DFT results

Formula	Space group	Case	Method	Remark	Result
vacancy-compensated Ga-doped Pca2₁ ZrO2, Ga on 6.25% of cation sites and vacancies on 1.56% of O sites	-	(001) film with εxx = εyy = -3% in the film plane, one quasirandom Zr30Ga2O63 supercell, monodomain, index 1 for the long axis, index 3 for the polarization direction relative to fluorite	r2SCAN	not checked against measurements	stiffness coefficient C11 409 GPa; stiffness coefficient C22 398 GPa; stiffness coefficient C33 428 GPa; stiffness coefficient C23 162 GPa; stiffness coefficient C13 124 GPa; stiffness coefficient C12 203 GPa
Si–N bond rupture upon H3PO4 attack on the silicon nitride model compound Si(NH2)2(OH)-NHSiH3 in aqueous media	-	3 extra explicit H2O, [etchant] = 1 M, associative pathway	ωB97M-V/SMD//B3LYP-D4	this method missed its lab check	Gibbs free energy of the product complex relative to the separated reactants at 25 °C -90.1 kJ/mol
the reaction CH3CH(CH)CH3* → CH3CH(C)CH3* + H* on Al/Ni-terminated NiAl(110)	-	-	harmonic transition-state theory on r2SCAN+rVV10//rev-vdW-DF2	the same calculation in rev-vdW-DF2 missed its lab check on barriers	log10 of the forward rate coefficient in s⁻¹ at 200 °C 10.9; log10 of the forward rate coefficient in s⁻¹ at 300 °C 11.4; log10 of the forward rate coefficient in s⁻¹ at 400 °C 11.7; log10 kb (s⁻¹ per site, unit coverages) at 300 °C 7.0
amorphous SiO2 terminated with free OH groups at 1.4 per nm²	-	etch step (*O)3Si(OH) + HF(g) + H2O(g) → (*O)2SiF(OH) + *OH + H2O(g) (HF breaking the Si-O back bond, with H2O as the proton's relay), Si center with Si-O distances of 1.62, 1.63, 1.65 and 1.66 Å before reaction, 1.66 Å bond cleaved, 1.45 nm² simulation cell	HSE06-D3(BJ)//r2SCAN+rVV10 with a ωB97M-V cluster correction	not checked against measurements; one patch of a glass that a learned potential made; one site of one small amorphous model; the surface is metastable, as it has a lower form	energy of the adsorbed products relative to the separated reactants -2.61 eV
initially bare GaN(10-10), after adsorbing 12.2 F per nm²	-	0.99 nm² cell	r2SCAN+rVV10	a rebuilt layer, which a real surface needn't reach	vacuum level shift relative to the unmodified surface, referenced to the electrostatic potential deep in the slab 1.93 eV
wurtzite AlN co-doped with Ca (16.7% of cation sites) and Si (16.7% of cation sites)	-	(0001) film, -2% epitaxial strain, one Al32Ca8Si8N48 SQS supercell	LDA	the same calculation in r2SCAN+rVV10 missed its lab check	high-frequency dielectric constant perpendicular to the c axis 4.80; ion-clamped dielectric constant parallel to c 4.98
gaseous tris(diethylamido)gallium (Ga(NEt2)3)	-	Ga atom (bonded to 3 N), free molecule	PBEsol ΔSCF on r2SCAN+rVV10 geometries	its lab check passed, but lacked some of these elements; its calibration, in a metal, may not carry over	Ga 2p3/2 core-electron binding energy (CEBE) relative to vacuum after calibration to a single measured line 1122.28 eV
α-aluminum oxide	-	Fe substituting for Al (FeAl), charge -2, spin 3/2, about C3 symmetry, nucleus: Al with 6 O at 1.77 to 2.03 Å, 3.1 Å from the atom with the most spin, mean of 3 alike	PBEsol on HSE06 geometries	the isotropic part lacks core polarization	²⁷Al Fermi contact coupling A_iso 0.54 MHz; ²⁷Al anisotropic hyperfine constant b (A∥ = a + 2b) 0.67 MHz
CHCHCHCH(a) → CHCHCHC(a) + H(a) on the Ru(0001) facet	-	-	optB88-vdW//rev-vdW-DF2	not checked against measurements	reaction energy relative to isolated adsorbed species, without coadsorbate interactions -0.34 eV
Si(111), with one H on each top Si atom	-	etch step (*Si)GeH2Cl + HCl(g) → *SiH + GeH2Cl2(g) (HCl breaking the last Ge-Si back bond), 1.15 nm² cell	r2SCAN+rVV10	its k-points omit Γ, so the gap may be too wide	slab valence band maximum (VBM) including surface states, relative to vacuum, before reaction -5.34 eV; energy of the lowest unoccupied state of the initial slab, referenced to vacuum -3.91 eV; top of the slab's occupied states relative to vacuum at the end of the step, with any evolved gas removed -5.05 eV
the reaction CH3NC* → CH2NC* + H* on Al/Ir-terminated IrAl(110)	-	-	r2SCAN+rVV10//rev-vdW-DF2	the same calculation in rev-vdW-DF2 missed its lab check	activation barrier relative to the adsorbed reactant 1.24 eV
beta-gallium(III) oxide	-	As substituting for O (AsO), 3-fold Ga-coordinated O site, mean distance 1.91 Å, total magnetic moment 1 μB for q = +2 and 0 μB for q = +1, metastable configuration for q = +1	HISS	one charge is never the lowest (negative U); the host also self-traps holes; such barriers missed their lab check, and real ones can be far lower	classical barrier for hole capture at charge state +1 (configuration-coordinate diagram) 0.60 eV; nonradiative hole capture barrier in the Marcus approximation, charge state +1 before capture 0.51 eV
rutile-phase TiO2 with 3 substitutional Ge on the Ti sublattice per 8-formula-unit supercell	-	one quasi-random cell, stress-free, space group C2/m, the ideal rutile cell's axes a ≤ b, single domain at 0 K and fixed strain	LDA	the same calculation in r2SCAN+rVV10 missed its lab check; undoped rutile TiO2 comes out much too soft	secant permittivity along b between ±1 MV/cm 53.4; field-induced polarization along b at 1 MV/cm 4.64 μC/cm²; stored energy density U under an electric field of 1 MV/cm along b 2.31 J/cm³
atomic O adsorbed on β-Si3N4(10-10) with 4.5 NH2 and 4.5 NH per nm²	-	coverage 0.76 per nm²	r2SCAN+rVV10	at best metastable, as a reacted form is lower in r2SCAN+rVV10; a bond of the surface opens	shortest adsorbate–surface O–Si distance 1.68 Å; shortest adsorbate–surface O–N distance 1.49 Å
amorphous In-Zn-O with In:Zn = 1:3	-	O atom (neighbours In at 2.06 Å (which has 6 O), In at 2.07 Å (4 O), In at 2.25 Å (6 O); 2.73 Å from the defect) at an O vacancy (charge +1; the missing O was bonded to 1 In and 3 Zn; nearest metals In at 1.9 Å, Zn at 2.2 Å, Zn at 2.5 Å, Zn at 2.5 Å and In at 3.3 Å)	LAK on r2SCAN geometries	a learned potential made the glass; it may ionize in a larger cell; this form is never the stable one in HSE06	local s spin magnetization inside the PAW sphere 0.008 electrons; p-orbital spin population in the atom's PAW sphere 0.049 electrons
P-substituted 2H-WS2 (P63/mmc, 6.25% of the S sublattice, 2.3×10²¹ dopants/cm³)	-	layered bulk, neutral dopants in a periodic supercell, undoped r2SCAN+rVV10 lattice parameters, without SOC	HSE06 on r2SCAN+rVV10 geometries	not checked against measurements	v_doped/v_undoped (band velocity at the Fermi surface, supercell folding corrected) 1.07; spectral weight of the band crossing EF after unfolding 87 %; projection of the band onto P atoms at the Fermi surface 4.7 %; projected weight of the undoped band on the atom to be replaced, at the Fermi surface 1.7 %
Si(OEt)4 adsorbed on bare InP(110)	-	adsorbed as the whole molecule, 0.68 per square nanometre	r2SCAN+rVV10	this method missed its lab check	binding energy to the surface (negative if bound) -1.47 eV
aluminum nitride	-	Al vacancy complexed with Ge substituting for Al (VAl–GeAl), lowest formation energy configuration for each q	r2SCAN	not checked against measurements	lowest diagonal component of the elastic dipole tensor in its principal axes, for charge state -1 and a Fermi level at the valence band edge (positive if it swells the crystal) -4.7 eV; P2 (principal elastic dipole components ordered P1 ≤ P2 ≤ P3, positive = expansive), q = -1, EF = E_VBM 10.5 eV; maximum eigenvalue of the elastic dipole tensor Pij for q = -1 and EF = E_VBM (positive = expansive) 10.9 eV
bond cleavage in isolated La(SiH3)3⁻ giving La(SiH3)2 + SiH3⁻	-	-	ωB97M-V//ωB97X-D3(BJ)	not checked against measurements	dissociation energy at 0 K 2.56 eV
amorphous In-Ga-Zn oxide (In:Ga:Zn = 3:1:1)	-	Zn atom (bonded to 4 O; 2.78 Å from the defect) at interstitial H (charge -1; as a hydroxyl; nearest metals In at 2.5 Å, In at 2.6 Å, In at 2.7 Å, Zn at 2.8 Å and In at 2.8 Å)	r2SCAN	such values missed their lab check; a learned potential made the glass; metals trap two of the electrons, and in HSE06 such forms are almost never as stable as charge +1; includes a lasting rearrangement of the glass	QCC C_Q for Zn-67 30.8 MHz; asymmetry parameter η of the electric field gradient tensor 0.18
p(2×1)-O/Mo(110) (0.5 ML, threefold hollow)	-	surface Mo atom (bonded to H, O and 10 Mo; 1.1 Å below the adsorbate-free surface's top heavy atom) beside intact adsorbed SiH4, adsorption density 0.89 nm⁻²	RPBE ΔSCF on r2SCAN+rVV10 geometries	its lab check passed, but had no case like this; at best metastable, as a reacted form is lower	Mo 3d5/2 BE (vs. EF, one-point calibration to experiment) 228.00 eV; XPS chemical shift of Mo 3d5/2 from the substrate component 0.11 eV
gaseous c-C4F7⁺	-	cation of: heptafluorocyclobutyl radical	ωB97M-V//ωB97X-D3(BJ)	-	spin degeneracy of the electronic ground state 1
4H-silicon carbide	#186	Cr substituting for Si (CrSi), 4H polytype, charge -2, spin 2, on the quasi-cubic site of Si, about C3v symmetry, nucleus: Cr with 4 C at 2.05 to 2.07 Å, part of the defect and with the most spin	DD-PBE0 on HSE06 geometries	not checked against measurements	chromium-53 nuclear quadrupole coupling constant (NQCC) -39.1 MHz
TiN (100), bare	-	reaction [C2H3O2]* + Mo(C6H6)2 → [C2H3O2]Mo(C6H6)* + C6H6 at a full inhibitor layer of acetic acid (bound by AcOH → C2H3O2* + ½ H2; 5.6 per nm²), less one molecule per cell,, A = 1.78 nm², P = 10 Pa	transition-state theory on r2SCAN+rVV10	not checked against measurements; from a constrained structure, not a true saddle; with estimated vibrations	activation energy for reaction out of the adsorbed state from the Arrhenius equation at 250 °C 3.59 eV; log10 of the pre-exponential factor for the reaction from the adsorbed state in s⁻¹ at 250 °C 12.7; decadic logarithm of the rate coefficient in s⁻¹ for reaction out of the adsorbed state at 250 °C -21.8